crystal; case; theory; remark; thermochemical threshold energy at 0 K [eV]
gas-phase dissociative ionization e⁻ + Mo(CO)5(NMe3) → Mo(CO)5 + NMe3⁺ + 2 e⁻; -; B2GP-PLYP-D3(BJ)//ωB97X-D3(BJ); not checked against measurements; 9.22
the gas-phase dissociative electron attachment e⁻ + CoCp(CO)(OH2) → Co(CO)(OH2) + Cp⁻; -; B2GP-PLYP-D3(BJ)//ωB97X-D3(BJ); "not checked against measurements; a ground state's spin is unsure; spin-contaminated; an electronic state is unsure"; 1.25
gas-phase ion-pair formation e⁻ + SbMe2(NEt2) → SbMe2⁻ + NEt2⁺ (rearranged) + e⁻; -; ωB97M-V//ωB97X-D3(BJ); not checked against measurements; 6.43
dissociative ionization of gaseous Cr(CO)4(PF3) by electron impact to give Cr(CO)4 + PF3⁺ + 2 e⁻; -; B2GP-PLYP-D3(BJ)//ωB97X-D3(BJ); not checked against measurements; 13.02
gas-phase ion-pair formation e⁻ + GeMe3(NiPr2) → GeMe3⁻ + NiPr2⁺ (rearranged) + e⁻; -; B2GP-PLYP-D3(BJ)//ωB97X-D3(BJ); not checked against measurements; 6.60
gas-phase dissociative ionization e⁻ + TeH(OtBu) → Te(OtBu) + H⁺ + 2 e⁻; -; r2SCAN-D4//ωB97X-D3(BJ); not checked against measurements; 16.14
gas-phase dissociative electron attachment e⁻ + WCl5(OSiMe3) → WCl5 + OSiMe3⁻; -; r2SCAN-D4//ωB97X-D3(BJ); not checked against measurements; 0.91
gas-phase dissociative ionization e⁻ + NbF4(NHMe) → NbF3(NHMe)⁺ + F + 2 e⁻; -; CCSD(T)//ωB97X-D3(BJ); not checked against measurements; 12.55
the gas-phase dissociative electron attachment e⁻ + MoO2Cl(NMe2) → MoOCl(NMe2) + O⁻; -; CCSD(T)//ωB97X-D3(BJ); "not checked against measurements; some of this molecule's thresholds have a large triples correction; a ground state's spin is unsure"; 5.30
F⁺ fragment ion production via e⁻ + SnF4(AsH3) → SnF3(AsH3) + F⁺ + 2e⁻ in the gas phase; -; CCSD(T)//ωB97X-D3(BJ); not checked against measurements; 22.10
gas-phase dissociative electron attachment e⁻ + Zr(NMe2)3(OSiH3) → Zr(NMe2)2(OSiH3)⁻ + NMe2; -; ωB97M-V//ωB97X-D3(BJ); not checked against measurements; 3.48
gas-phase ion-pair formation e⁻ + PH(NEtMe)2 → PH(NEtMe)⁻ + NEtMe⁺ (rearranged) + e⁻; -; r2SCAN-D4//ωB97X-D3(BJ); not checked against measurements; 7.22
the gas-phase dissociative ionization e⁻ + Sc(NH2)(NEtMe)2 → Sc(NEtMe)2 + NH2⁺ + 2 e⁻; -; ωB97M-V//ωB97X-D3(BJ); not checked against measurements; 15.49
the gas-phase ion-pair formation e⁻ + FeCpMe(CO)2 → FeCpMe(CO)⁻ + CO⁺ + e⁻; -; ωB97M-V//ωB97X-D3(BJ); "not checked against measurements; the double hybrid and the other functionals disagree"; 14.36
the gas-phase dissociative electron attachment e⁻ + YEt2(NH2) → YEt2⁻ (rearranged) + NH2; -; r2SCAN-D4//ωB97X-D3(BJ); not checked against measurements; 3.49
gas-phase dissociative electron attachment e⁻ + ScCl2(OtBu) → ScCl2⁻ + OtBu; -; B2GP-PLYP-D3(BJ)//ωB97X-D3(BJ); not checked against measurements; 3.85
gas-phase ion-pair formation e⁻ + Pt(MeCp)Me2(NH2) → Pt(MeCp)Me(NH2)⁺ + CH3⁻ + e⁻; -; r2SCAN-D4//ωB97X-D3(BJ); not checked against measurements; 7.96
gas-phase dissociative electron attachment e⁻ + Mo(CO)4(py) → Mo(CO)3(py)⁻ + CO; py: pyridine; B2GP-PLYP-D3(BJ)//ωB97X-D3(BJ); not checked against measurements; 0.27
the gas-phase dissociative electron attachment e⁻ + LaCl2(OEt) → LaCl2 + OEt⁻; -; B2GP-PLYP-D3(BJ)//ωB97X-D3(BJ); not checked against measurements; 3.35
gas-phase ion-pair formation e⁻ + Mg(NMe2)2 → Mg(NMe2)⁻ + NMe2⁺ (rearranged) + e⁻; -; ωB97M-V//ωB97X-D3(BJ); not checked against measurements; 7.44
the gas-phase dissociative ionization e⁻ + YH(OiPr)2 → Y(OiPr)2 + H⁺ + 2 e⁻; -; PBE0-D3(BJ)//ωB97X-D3(BJ); not checked against measurements; 16.37
gas-phase dissociative ionization e⁻ + Cr(CO)5(CNMe) → Cr(CO)5 + CNMe⁺ + 2 e⁻; CNMe: methyl isocyanide; B2GP-PLYP-D3(BJ)//ωB97X-D3(BJ); this method's mean absolute error is over its lab check's limit; 13.55
gas-phase dissociative electron attachment e⁻ + Al(OH)(Me-amd)2 → Al(Me-amd)2⁻ (rearranged) + OH; Me-amd: N,N'-dimethylacetamidinato; ωB97M-V//ωB97X-D3(BJ); not checked against measurements; 5.36
the gas-phase dissociative ionization e⁻ + HfCp(NMe2) → HfCp + NMe2⁺ (rearranged) + 2 e⁻; -; r2SCAN-D4//ωB97X-D3(BJ); not checked against measurements; 9.75